formula  space group  theory  remark  formation enthalpy [eV atom⁻¹]
Sc6PtTe2  P-62m, #189  PET-OMAD-S (machine-learned potential)  -  -0.92
In3Ga4BSb8  P3m1, #156  MS-PBEl  doubtful: it includes the strain energy of another functional's geometry  0.05
Ti4Cu3  I4/mmm, #139  r²SCAN  -  -0.12
TiFeCo4  F-43m, #216  MACE-MPA-0 (machine-learned potential)  -  -0.12